{"compound": "Sn2ZrS3Te3", "space_group": "P3m1", "system": "ε_[11-20] = -0.8%, uniaxial", "method": "HSE", "DOS within ~0.2 eV of EF [states/eV per atom]": 0.126}
{"compound": "intermetallic RhCo2Pt2", "space_group": "C2/m", "method": "PBEsol+SOC", "DOS within ~0.2 eV of EF [states/eV per atom]": 1.275, "largest local magnetic moment (spin contribution) [μ_B]": 1.870, "maximum absolute site-resolved orbital moment m_orb [μ_B]": 0.072}
{"compound": "intermetallic PtPdAuGa", "space_group": "P4mm", "method": "r2SCAN+SOC", "DOS within ~0.2 eV of EF [states/eV per atom]": 0.285, "⟨vF⟩ [10⁵ m/s]": 8.659}
{"compound": "Pd2Ge (palladium germanide)", "space_group": "P63/mmc", "method": "GGA-PBEsol", "DOS within ~0.2 eV of EF [states/eV per atom]": 0.511}
{"compound": "Zr2Ni4GaSb (zirconium nickel gallium antimonide)", "space_group": "P-3m1", "system": "ε_[1-100] = -2%, uniaxial", "method": "r2SCAN+rVV10", "DOS within ~0.2 eV of EF [states/eV per atom]": 0.501}
{"compound": "L12 Fe3Ga", "system": "ε_[111] = -0.75%, uniaxial", "measured": "unstrained Fe3Ga (Fm-3m): ordered moment = 2.18 μB (for Fe, 298 K, site D)", "method": "PBEsol+SOC", "DOS within ~0.2 eV of EF [states/eV per atom]": 0.567, "largest local magnetic moment (spin contribution) [μ_B]": 2.297, "maximum absolute site-resolved orbital moment m_orb [μ_B]": 0.059}
{"compound": "BaHg2P2 (barium mercury phosphide)", "space_group": "P-3m1", "method": "WC", "DOS within ~0.2 eV of EF [states/eV per atom]": 0.070}
{"compound": "intermetallic CrAg5", "space_group": "Cmmm", "method": "GGA-PBEsol", "DOS within ~0.2 eV of EF [states/eV per atom]": 0.360, "spin polarization near the Fermi level [%]": -9.75, "largest local magnetic moment (spin contribution) [μ_B]": 3.471}
{"compound": "ZrTi2N3 (zirconium titanium nitride)", "space_group": "I4/mmm", "method": "GGA-PBEsol", "DOS within ~0.2 eV of EF [states/eV per atom]": 0.384}
{"compound": "intermetallic Co4Rh5Zn", "space_group": "P4/mmm", "system": "ε_[100] = +2%, uniaxial", "method": "BEEF-vdW", "DOS within ~0.2 eV of EF [states/eV per atom]": 1.361, "spin polarization near the Fermi level [%]": -10.79, "largest local magnetic moment (spin contribution) [μ_B]": 1.807}
{"compound": "intermetallic ScPd2Cd", "space_group": "Fm-3m", "method": "GGA-PBEsol", "DOS within ~0.2 eV of EF [states/eV per atom]": 0.578, "⟨vF⟩ [10⁵ m/s]": 6.256}
{"compound": "CuAlOSe", "space_group": "P4/nmm", "method": "r2SCAN+rVV10", "DOS within ~0.2 eV of EF [states/eV per atom]": 0.201}
{"compound": "intermetallic MnCo7", "space_group": "Im-3m", "method": "AM05", "DOS within ~0.2 eV of EF [states/eV per atom]": 1.415, "spin polarization near the Fermi level [%]": -75.35, "largest local magnetic moment (spin contribution) [μ_B]": 2.887}
{"compound": "CaLa2TiP4", "space_group": "P2/m", "method": "HSE", "DOS within ~0.2 eV of EF [states/eV per atom]": 0.093}
{"compound": "Ca2Pd2GaSn3", "space_group": "Cm", "system": "at 0.5 GPa", "method": "GGA-PBEsol", "DOS within ~0.2 eV of EF [states/eV per atom]": 0.360}
{"compound": "intermetallic AgIn", "space_group": "P6/mmm", "method": "MS1", "DOS within ~0.2 eV of EF [states/eV per atom]": 0.335}
{"compound": "TiMnSb (titanium manganese antimonide)", "space_group": "P4/nmm", "system": "[001]–[100] shear strain: +1.12%", "method": "DFT-LDA", "DOS within ~0.2 eV of EF [states/eV per atom]": 0.537}
{"compound": "intermetallic BaNi3", "space_group": "R-3m", "system": "+1.5% (0001) biaxial strain", "method": "TM", "DOS within ~0.2 eV of EF [states/eV per atom]": 0.944, "⟨vF⟩ [10⁵ m/s]": 2.767}
{"compound": "ZnN (zinc nitride)", "space_group": "F-43m", "method": "WC", "DOS within ~0.2 eV of EF [states/eV per atom]": 0.765, "⟨vF⟩ [10⁵ m/s]": 4.591}
{"compound": "Y3C (yttrium carbide)", "space_group": "R-3m", "method": "r²SCAN", "DOS within ~0.2 eV of EF [states/eV per atom]": 1.112, "⟨vF⟩ [10⁵ m/s]": 1.769}
{"compound": "Y3PdIn5", "space_group": "P-62m", "system": "+0.75% uniaxial strain along [1-100]", "method": "HSE", "DOS within ~0.2 eV of EF [states/eV per atom]": 0.248, "strain energy Es [meV per atom]": 0.447, "tension-positive uniaxial stress [GPa]": 0.776}
{"compound": "V6NO", "space_group": "R-3", "system": "on the lattice of Ti6NO", "method": "HSE", "DOS within ~0.2 eV of EF [states/eV per atom]": 0.508}
{"compound": "intermetallic HfPd2In", "space_group": "P4/mmm", "system": "+1.6% (001) biaxial strain", "method": "WC", "DOS within ~0.2 eV of EF [states/eV per atom]": 0.552, "⟨vF⟩ [10⁵ m/s]": 3.772}
{"compound": "V4N3 (vanadium nitride)", "space_group": "R-3m", "method": "r2SCAN-L", "DOS within ~0.2 eV of EF [states/eV per atom]": 0.739}